Computed values

When rock salt ZnO with Si on 4.17% of the cation sites and compensating vacancies on 4.17% of the cation sites (stress-free, one quasi-random Zn44Si2O48 cell) is calculated with DFT (LDA) (remark: not checked against measurements), the cell parameter a is 4.198 angstrom.

We ran r2SCAN+rVV10 on sphalerite-type GaN with Nd occupying 25% of the cation sublattice (cell and ions relaxed to zero stress, single Ga36Nd12N48 SQS cell) (remark: not checked against measurements) and found that its cell parameter a is 4.720 angstrom.

When zinc blende ZnO with S on 4.17% of the anion sites (stress-free, Zn48O46S2 cell) is calculated with r2SCAN+rVV10 (remark: not checked against measurements), the cell parameter a is 4.571 angstrom.

When rs-GaN with 12.5 cation% Ca and 12.5 cation% Sn (cell and ions relaxed to zero stress, single Ga36Ca6Sn6N48 SQS cell) is calculated with DFT (LDA) (remark: not checked against measurements), the cell parameter a is 4.387 angstrom.

We ran r2SCAN+rVV10 on rock salt AlN with Nd on 4.17% of the cation sites (stress-free, one quasi-random Al46Nd2N48 cell) (remark: not checked against measurements) and found that its cell parameter a is 4.106 angstrom.

We ran DFT (LDA) on PbTiO3 perovskite ((111) film, ε_∥ = 0% (biaxial), Cm, pc axes a ≤ b ≤ c) (remark: not checked against measurements) and found that its lattice parameter along the a axis is 3.891 angstrom, its b-axis length is 3.891 angstrom, its c is 3.978 angstrom, its formula unit volume V_fu is 60.22 Å3, its mean angle subtended at a shared anion by adjacent octahedral cations is 169.5 deg and its max. cell-angle deviation from 90° is 0.9 deg.

When nonpolar layered hexagonal Al0.67Sc0.33N with its layers held flat and silicon substituting for 4.17% of the cations and carbon for 4.17% of the anions (cell and ions relaxed to zero stress, single Al30Sc16Si2C2N46 SQS cell) is calculated with r2SCAN+rVV10 (remark: not checked against measurements), the cell parameter a is 3.419 angstrom and the lattice parameter c is 4.313 angstrom.

When polar orthorhombic (Pca21) Hf0.5Zr0.5O2 with S on 1.56% of the anion sites (stress-free, one quasi-random Hf16Zr16O63S cell) is calculated with r2SCAN+rVV10 (remark: not checked against measurements), the cell parameter a is 5.267 angstrom, the b-axis lattice constant is 5.059 angstrom and the lattice parameter c is 5.070 angstrom.

When sphalerite-type BeO with Mg occupying 41.7% of the cation sublattice (cell and ions relaxed to zero stress, single Be28Mg20O48 SQS cell) is calculated with DFT-PBEsol (remark: not checked against measurements), the cell parameter a is 4.120 angstrom.

When rock salt Al0.67Sc0.33N with Zn on 2.08% of the cation sites and O on 2.08% of the anion sites (stress-free, one quasi-random Al31Sc16ZnN47O cell) is calculated with DFT-r2SCAN (remark: not checked against measurements), the cell parameter a is 4.224 angstrom.

We ran DFT-HSE06 on polar orthorhombic (Pca21) Hf0.5Zr0.5O2 with Eu on 12.5% of the cation sites and compensating vacancies on 3.12% of the O sites (stress-free, one quasi-random Hf14Zr14Eu4O62 cell) (remark: not checked against measurements) and found that its cell parameter a is 5.282 angstrom, its b-axis lattice constant is 5.096 angstrom and its lattice parameter c is 5.148 angstrom.

When a (100) superlattice of anatase TiO2 and SiO2 (3 and 1 cation planes in turn, stress-free, space group Pmma, the ideal anatase cell's axes) is calculated with DFT-PBEsol (remark: not checked against measurements), the lattice parameter along the a axis is 3.692 angstrom, the b-axis length is 3.724 angstrom, the c is 9.304 angstrom and the formula unit volume V_fu is 31.98 Å3.

We ran DFT-PBEsol on polar orthorhombic (Pca21) ZrO2 with Ba on 6.25% of the cation sites and Ta on 12.5% of the cation sites (cell and ions relaxed to zero stress, single Zr26Ta4Ba2O64 SQS cell) (remark: not checked against measurements) and found that its cell parameter a is 5.289 angstrom, its b-axis lattice constant is 5.089 angstrom and its lattice parameter c is 5.092 angstrom.

When Zn-Ti co-doped h-BN-like AlN (8.33% Zn, 8.33% Ti of cation sites), constrained to be planar (wz (0001) in-plane lattice, ε_∥ = -1%, 1 SQS, Al40Zn4Ti4N48) is calculated with r2SCAN+rVV10 (remark: not checked against measurements), the cell parameter a is 3.106 angstrom and the lattice parameter c is 4.518 angstrom.

We ran DFT-r2SCAN on polar orthorhombic (Pca21) ZrO2 with Al on 12.5% of the cation sites and compensating vacancies on 3.12% of the O sites, with the dopants clustered on neighbouring sites (stress-free, Zr28Al4O62 cell) (remark: not checked against measurements) and found that its cell parameter a is 5.265 angstrom, its b-axis lattice constant is 5.023 angstrom and its lattice parameter c is 5.063 angstrom.

We ran r2SCAN+rVV10 on rs-AlN with 4.17 cation% Mg and 4.17 cation% Ge (cell and ions relaxed to zero stress, single Al44Mg2Ge2N48 SQS cell) (remark: not checked against measurements) and found that its cell parameter a is 4.050 angstrom.

When nonpolar layered hexagonal Al0.67Sc0.33N with its layers held flat and hafnium substituting for 4.17% of the cations and carbon for 4.17% of the anions (cell and ions relaxed to zero stress, single Al30Sc16Hf2C2N46 SQS cell) is calculated with DFT-PBEsol (remark: not checked against measurements), the cell parameter a is 3.453 angstrom and the lattice parameter c is 4.318 angstrom.

We ran DFT (LDA) on wurtzite GaN with Ca on 8.33% of the cation sites and Ti on 8.33% of the cation sites ((0001) film at 0% biaxial strain, one quasi-random Ga40Ca4Ti4N48 cell) (remark: not checked against measurements) and found that its cell parameter a is 3.212 angstrom and its lattice parameter c is 5.162 angstrom.

We ran r2SCAN+rVV10 on a perovskite BaTiO3/BaZrO3 (111) superlattice (1 and 1 cation planes in turn, stress-free, space group Fm-3m, pseudocubic axes a ≤ b ≤ c) (remark: not checked against measurements) and found that its lattice parameter along the a axis is 4.085 angstrom, its b-axis length is 4.085 angstrom, its c is 4.085 angstrom, its formula unit volume V_fu is 68.15 Å3 and its mean angle subtended at a shared anion by adjacent octahedral cations is 180.0 deg.

When anatase-type TiO2 with Ti-site co-doping by 3 V and 1 Li per 16 formula units (relaxed to zero stress, lowest-energy configuration sampled, SG P1, axes as in ideal anatase, a ≤ b) is calculated with DFT-PBEsol (remark: not checked against measurements), the lattice parameter along the a axis is 3.762 angstrom, the b-axis length is 3.783 angstrom, the c is 9.436 angstrom, the formula unit volume V_fu is 33.58 Å3 and the max. cell-angle deviation from 90° is 0.5 deg.

When Ca-Si co-doped h-BN-like GaN (16.7% Ca, 16.7% Si of cation sites), constrained to be planar (wz (0001) in-plane lattice, ε_∥ = -2%, 1 SQS, Ga32Ca8Si8N48) is calculated with r2SCAN+rVV10 (remark: not checked against measurements), the cell parameter a is 3.169 angstrom and the lattice parameter c is 5.770 angstrom.

When cubic (zinc blende) AlN with 2.08% cation substitution by Hf and 2.08% anion substitution by C (cell and ions relaxed to zero stress, single Al47HfCN47 SQS cell) is calculated with DFT-r2SCAN (remark: not checked against measurements), the cell parameter a is 4.387 angstrom.

We ran RPBE on VSi2 (P6222) (C40 structure) and found that its unit-cell edge length a is 4.589 angstrom and its c is 6.397 angstrom. Experiment gives VSi2 (P6222) a = 4.562, c = 6.359 Å (hexagonal, CrSi2 type).

When perovskite BaTiO3 with 1 Sc for Ti and 1 interstitial H in 8 formula units (lowest arrangement found, stress-free, space group P1, pseudocubic axes a ≤ b ≤ c) is calculated with DFT-PBEsol (remark: not checked against measurements), the lattice parameter along the a axis is 3.985 angstrom, the b-axis length is 4.021 angstrom, the c is 4.061 angstrom, the formula unit volume V_fu is 65.07 Å3, the mean angle subtended at a shared anion by adjacent octahedral cations is 172.9 deg and the max. cell-angle deviation from 90° is 0.4 deg.